Simulation summary

Formula & Space group & Method & Result & measured \\
\hline
Nb20LiGa15 & Amm2, #38 & SOGGA & D(E) averaged from about 0.4 eV below to about 0.4 eV above E_F 0.542 states/eV per atom & - \\
Ni3S4 & Fd-3m & r²SCAN & a 9.386 Å & a = 9.48 Å \\